First-principles data

Calculations on isolated Y atom on substrate-free 1T-PtSe$_{2}$ single layer with a cross-layer Se vacancy pair on nearest-neighbour top and bottom sites (adsorption site, 46-atom periodic sheet) with r2SCAN+rVV10 yield a HOMO energy referenced to vacuum at the atom-bearing face of -4.96 eV and a LUMO level, with the atom-side vacuum level as zero of -4.54 eV.

With HSE06+rVV10 on r2SCAN+rVV10 geometries, we obtain for one Cs atom on a free-standing trigonal-prismatic (1H) WSe$_{2}$ monolayer missing two adjacent Se atoms from its upper face (adsorbed from above, 79-atom sheet supercell) a HOMO energy referenced to vacuum at the atom-bearing face of -4.12 eV and a LUMO level, with the atom-side vacuum level as zero of -3.29 eV.

Calculations on one Pb atom on free-standing monolayer 1H-MoS2 with three empty S columns about one ring (where it lands, in a periodic sheet of 75 atoms) with r2SCAN+rVV10 yield a HOMO energy referenced to vacuum at the atom-bearing face of -5.73 eV and a LUMO level, with the atom-side vacuum level as zero of -4.80 eV.

With r2SCAN+rVV10, we obtain for one Hf atom on free-standing monolayer 1H-MoTe2 with one Mo vacancy (where it lands, in a periodic sheet of 62 atoms) (remark: the spin state depends on the k-mesh) a HOMO energy referenced to vacuum at the atom-bearing face of -5.05 eV and a LUMO level, with the atom-side vacuum level as zero of -4.73 eV.

Calculations on isolated Ga atom on substrate-free 1T-HfSe$_{2}$ single layer with a cross-layer Se vacancy pair on nearest-neighbour top and bottom sites (adsorption site, 46-atom periodic sheet) with r2SCAN+rVV10 (remark: the spin state depends on the k-mesh) yield a HOMO energy referenced to vacuum at the atom-bearing face of -4.94 eV and a LUMO level, with the atom-side vacuum level as zero of -4.79 eV.

Calculations on one Cd atom on free-standing monolayer 1H-WSe2 with O in place of one Se of the upper face (where it lands from above, in a periodic sheet of 81 atoms) with r2SCAN+rVV10 yield a HOMO energy referenced to vacuum at the atom-bearing face of -5.31 eV and a LUMO level, with the atom-side vacuum level as zero of -3.77 eV.

With r2SCAN+rVV10, we obtain for one Re atom on a free-standing trigonal-prismatic (1H) WS$_{2}$ monolayer missing two adjacent S atoms from its upper face (adsorbed from above, 79-atom sheet supercell) a HOMO energy referenced to vacuum at the atom-bearing face of -5.35 eV and a LUMO level, with the atom-side vacuum level as zero of -4.51 eV.

Calculations on one Pb atom on a free-standing trigonal-prismatic (1H) WSe$_{2}$ monolayer missing two adjacent Se atoms from its upper face (adsorbed from above, 79-atom sheet supercell) with r2SCAN+rVV10 yield a HOMO energy referenced to vacuum at the atom-bearing face of -4.87 eV and a LUMO level, with the atom-side vacuum level as zero of -4.38 eV.

With r2SCAN+rVV10, we obtain for Zn single atom + V_Te(top) in free-standing 1H-MoTe$_{2}$ monolayer (adsorbed from above, 62-atom sheet supercell) a HOMO energy referenced to vacuum at the atom-bearing face of -4.99 eV and a LUMO level, with the atom-side vacuum level as zero of -4.21 eV.

With r2SCAN+rVV10, we obtain for one Zn atom on free-standing monolayer 1H-WSe2 with a vacancy of one W and all its six Se neighbours (where it lands, in a periodic sheet of 74 atoms) a HOMO energy referenced to vacuum at the atom-bearing face of -5.28 eV and a LUMO level, with the atom-side vacuum level as zero of -5.11 eV.

Calculations on one Cs atom on free-standing monolayer 1H-WS2 with a vacancy of one W and all its six S neighbours (where it lands, in a periodic sheet of 74 atoms) with HSE06+rVV10 on r2SCAN+rVV10 geometries yield a HOMO energy referenced to vacuum at the atom-bearing face of -5.33 eV and a LUMO level, with the atom-side vacuum level as zero of -4.54 eV.